Calculated properties

amorphous oxide with a metal composition of In:Ga:Zn = 10:1:1, O atom (of those within 4 Å) whose 1s level changes most at an O vacancy (charge +2) | r2SCAN with a full core hole (remark: such values missed their lab check; a learned potential made the glass; some sites aren't minima in HSE06; some sites include a lasting rearrangement of the glass) | centroid of the O K-edge absorption (over 528 to 548 eV, with 1 eV broadening, calibrated to ZnO's measured peak, mean over 16 sites): 538.19 eV | centroid of the O K-edge absorption (over 528 to 548 eV, with 1 eV broadening, calibrated to ZnO's measured peak, lowest of 16 sites): 537.74 eV | centroid of the O K-edge absorption (over 528 to 548 eV, with 1 eV broadening, calibrated to ZnO's measured peak, highest of 16 sites): 538.50 eV | scatter (1σ) of the centroid of the O K-edge absorption (over 16 sites): 0.25 eV | centroid of the O K-edge absorption (over 528 to 548 eV, with 1 eV broadening, calibrated to ZnO's measured peak, mean over the 3 sites where it's bonded to 3 In and 1 Zn): 537.87 eV | centroid of the O K-edge absorption (over 528 to 548 eV, with 1 eV broadening, calibrated to ZnO's measured peak, mean over the 6 sites where it's bonded to 4 In): 538.15 eV
amorphous InGaZnO4 (cooled at 3 K/ps), O atom (of those within 4 Å) whose 1s level changes most at an O vacancy (charge 0) | r2SCAN with half a core hole (remark: such values missed their lab check; a learned potential made the glass; some sites include a lasting rearrangement of the glass) | centroid of the O K-edge absorption (over 528 to 548 eV, with 1 eV broadening, calibrated to ZnO's measured peak, mean over 16 sites): 538.76 eV | centroid of the O K-edge absorption (over 528 to 548 eV, with 1 eV broadening, calibrated to ZnO's measured peak, lowest of 16 sites): 537.94 eV | centroid of the O K-edge absorption (over 528 to 548 eV, with 1 eV broadening, calibrated to ZnO's measured peak, highest of 16 sites): 539.35 eV | scatter (1σ) of the centroid of the O K-edge absorption (over 16 sites): 0.36 eV | centroid of the O K-edge absorption (over 528 to 548 eV, with 1 eV broadening, calibrated to ZnO's measured peak, mean over the 3 sites where it's bonded to 2 Ga and 2 Zn): 538.71 eV | centroid of the O K-edge absorption (over 528 to 548 eV, with 1 eV broadening, calibrated to ZnO's measured peak, mean over the 5 sites where it's bonded to 1 In, 1 Ga and 1 Zn): 538.84 eV
non-crystalline In2O3, hydroxyl's O at interstitial H (charge +1) | r2SCAN with a full core hole (remark: such values missed their lab check; a learned potential made the glass; some sites aren't minima in HSE06; some sites include a lasting rearrangement of the glass) | centroid of the O K-edge absorption (over 528 to 548 eV, with 1 eV broadening, calibrated to ZnO's measured peak, mean over 16 sites): 539.12 eV | centroid of the O K-edge absorption (over 528 to 548 eV, with 1 eV broadening, calibrated to ZnO's measured peak, lowest of 16 sites): 538.42 eV | centroid of the O K-edge absorption (over 528 to 548 eV, with 1 eV broadening, calibrated to ZnO's measured peak, highest of 16 sites): 539.83 eV | scatter (1σ) of the centroid of the O K-edge absorption (over 16 sites): 0.33 eV | centroid of the O K-edge absorption (over 528 to 548 eV, with 1 eV broadening, calibrated to ZnO's measured peak, mean over the 4 sites where it's bonded to 2 In): 538.92 eV | centroid of the O K-edge absorption (over 528 to 548 eV, with 1 eV broadening, calibrated to ZnO's measured peak, mean over the 11 sites where it's bonded to 3 In): 539.18 eV
amorphous In-Zn oxide (In:Zn = 1:3), O atom (of those within 4 Å) whose 1s level changes most at an O vacancy (charge +2) | r2SCAN with a full core hole (remark: such values missed their lab check; a learned potential made the glass; some sites include a lasting rearrangement of the glass) | centroid of the O K-edge absorption (over 528 to 548 eV, with 1 eV broadening, calibrated to ZnO's measured peak, mean over the 6 sites where it's bonded to 1 In and 3 Zn): 538.58 eV | centroid of the O K-edge absorption (over 528 to 548 eV, with 1 eV broadening, calibrated to ZnO's measured peak, mean over the 3 sites where it's bonded to 4 Zn): 538.52 eV | shift of the onset of the O K-edge absorption (relative to the same atom without the defect, mean over 16 sites): -0.24 eV | shift of the onset of the O K-edge absorption (relative to the same atom without the defect, lowest of 16 sites): -1.01 eV | shift of the onset of the O K-edge absorption (relative to the same atom without the defect, highest of 16 sites): 0.52 eV | scatter (1σ) of the shift of the onset of the O K-edge absorption (over 16 sites): 0.42 eV
amorphous In-Ga-Zn oxide (In:Ga:Zn = 2:2:1), random O atom, defect-free | LAK with a full core hole on r2SCAN geometries (remark: such values missed their lab check; a learned potential made the glass) | centroid of the O K-edge absorption (over 528 to 548 eV, with 1 eV broadening, calibrated to ZnO's measured peak, mean over the 7 sites where it's bonded to 2 In and 1 Ga): 538.26 eV | centroid of the O K-edge absorption (over 528 to 548 eV, with 1 eV broadening, calibrated to ZnO's measured peak, mean over the 3 sites where it's bonded to 3 In and 1 Zn): 538.49 eV | centroid of the O K-edge absorption (over 528 to 548 eV, with 1 eV broadening, calibrated to ZnO's measured peak, mean over the 4 sites where it's bonded to 1 In and 2 Ga): 538.46 eV | centroid of the O K-edge absorption (over 528 to 548 eV, with 1 eV broadening, calibrated to ZnO's measured peak, mean over the 6 sites where it's bonded to 1 In, 1 Ga and 1 Zn): 538.41 eV
amorphous In-Ga-Zn oxide (In:Ga:Zn = 1:3:6), O atom (of those within 4 Å) whose 1s level changes most at an O vacancy (charge +2) | r2SCAN with a full core hole (remark: such values missed their lab check; a learned potential made the glass; some sites aren't minima in HSE06; some sites include a lasting rearrangement of the glass) | centroid of the O K-edge absorption (over 528 to 548 eV, with 1 eV broadening, calibrated to ZnO's measured peak, mean over the 3 sites where it's bonded to 1 In, 1 Ga and 1 Zn): 538.47 eV | centroid of the O K-edge absorption (over 528 to 548 eV, with 1 eV broadening, calibrated to ZnO's measured peak, mean over the 4 sites where it's bonded to 1 In, 1 Ga and 2 Zn): 538.50 eV | shift of the onset of the O K-edge absorption (relative to the same atom without the defect, mean over 17 sites): -0.26 eV | shift of the onset of the O K-edge absorption (relative to the same atom without the defect, lowest of 17 sites): -1.11 eV | shift of the onset of the O K-edge absorption (relative to the same atom without the defect, highest of 17 sites): 0.44 eV | scatter (1σ) of the shift of the onset of the O K-edge absorption (over 17 sites): 0.45 eV
amorphous oxide with a metal composition of In:Ga:Zn = 1:2:1, O atom (of those within 4 Å) whose 1s level changes most at an O vacancy (charge 0) | r2SCAN with a full core hole (remark: such values missed their lab check; a learned potential made the glass; some sites include a lasting rearrangement of the glass) | centroid of the O K-edge absorption (over 528 to 548 eV, with 1 eV broadening, calibrated to ZnO's measured peak, mean over 16 sites): 538.62 eV | centroid of the O K-edge absorption (over 528 to 548 eV, with 1 eV broadening, calibrated to ZnO's measured peak, lowest of 16 sites): 538.01 eV | centroid of the O K-edge absorption (over 528 to 548 eV, with 1 eV broadening, calibrated to ZnO's measured peak, highest of 16 sites): 539.01 eV | scatter (1σ) of the centroid of the O K-edge absorption (over 16 sites): 0.26 eV | centroid of the O K-edge absorption (over 528 to 548 eV, with 1 eV broadening, calibrated to ZnO's measured peak, mean over the 4 sites where it's bonded to 2 Ga and 1 Zn): 538.83 eV | centroid of the O K-edge absorption (over 528 to 548 eV, with 1 eV broadening, calibrated to ZnO's measured peak, mean over the 4 sites where it's bonded to 1 In, 1 Ga and 1 Zn): 538.60 eV
non-crystalline Ga2O3, hydroxyl's O at interstitial H (charge +1) | LAK with a full core hole on r2SCAN geometries (remark: such values missed their lab check; a learned potential made the glass; some sites include a lasting rearrangement of the glass) | centroid of the O K-edge absorption (over 528 to 548 eV, with 1 eV broadening, calibrated to ZnO's measured peak, highest of 16 sites): 540.09 eV | scatter (1σ) of the centroid of the O K-edge absorption (over 16 sites): 0.23 eV | shift of the onset of the O K-edge absorption (relative to the same atom without the defect, mean over 16 sites): 1.68 eV | shift of the onset of the O K-edge absorption (relative to the same atom without the defect, lowest of 16 sites): 0.90 eV | shift of the onset of the O K-edge absorption (relative to the same atom without the defect, highest of 16 sites): 2.65 eV | scatter (1σ) of the shift of the onset of the O K-edge absorption (over 16 sites): 0.46 eV
amorphous In-Ga-Zn oxide (In:Ga:Zn = 2:1:1), random O atom, defect-free | LAK with a full core hole on r2SCAN geometries (remark: such values missed their lab check; a learned potential made the glass) | centroid of the O K-edge absorption (over 528 to 548 eV, with 1 eV broadening, calibrated to ZnO's measured peak, mean over the 5 sites where it's bonded to 4 In): 538.25 eV | centroid of the O K-edge absorption (over 528 to 548 eV, with 1 eV broadening, calibrated to ZnO's measured peak, mean over the 3 sites where it's bonded to 1 In and 2 Ga): 538.61 eV
amorphous oxide with a metal composition of In:Ga:Zn = 1:1:4, O atom (of those within 4 Å) whose 1s level changes most at an O vacancy (charge 0) | r2SCAN with a full core hole (remark: such values missed their lab check; a learned potential made the glass; some sites may ionize in a larger cell; some sites include a lasting rearrangement of the glass) | centroid of the O K-edge absorption (over 528 to 548 eV, with 1 eV broadening, calibrated to ZnO's measured peak, mean over 16 sites): 538.55 eV | centroid of the O K-edge absorption (over 528 to 548 eV, with 1 eV broadening, calibrated to ZnO's measured peak, lowest of 16 sites): 537.85 eV | centroid of the O K-edge absorption (over 528 to 548 eV, with 1 eV broadening, calibrated to ZnO's measured peak, highest of 16 sites): 538.83 eV | scatter (1σ) of the centroid of the O K-edge absorption (over 16 sites): 0.26 eV | centroid of the O K-edge absorption (over 528 to 548 eV, with 1 eV broadening, calibrated to ZnO's measured peak, mean over the 4 sites where it's bonded to 1 Ga and 3 Zn): 538.54 eV | centroid of the O K-edge absorption (over 528 to 548 eV, with 1 eV broadening, calibrated to ZnO's measured peak, mean over the 4 sites where it's bonded to 4 Zn): 538.52 eV
amorphous In-Zn mixed oxide with a molar In-to-Zn ratio of 1:1, hydroxyl's O at interstitial H (charge +1) | r2SCAN with half a core hole (remark: such values missed their lab check; a learned potential made the glass; some sites aren't minima in HSE06; most sites include a lasting rearrangement of the glass) | centroid of the O K-edge absorption (over 528 to 548 eV, with 1 eV broadening, calibrated to ZnO's measured peak, mean over the 5 sites where it's bonded to 2 In and 1 Zn): 539.90 eV | centroid of the O K-edge absorption (over 528 to 548 eV, with 1 eV broadening, calibrated to ZnO's measured peak, mean over the 4 sites where it's bonded to 3 In): 539.73 eV | centroid of the O K-edge absorption (over 528 to 548 eV, with 1 eV broadening, calibrated to ZnO's measured peak, mean over the 3 sites where it's bonded to 1 In and 2 Zn): 539.99 eV | centroid of the O K-edge absorption (over 528 to 548 eV, with 1 eV broadening, calibrated to ZnO's measured peak, mean over the 3 sites where it's bonded to 3 Zn): 540.03 eV | shift of the onset of the O K-edge absorption (relative to the same atom without the defect, mean over 15 sites): 1.96 eV | shift of the onset of the O K-edge absorption (relative to the same atom without the defect, lowest of 15 sites): 1.00 eV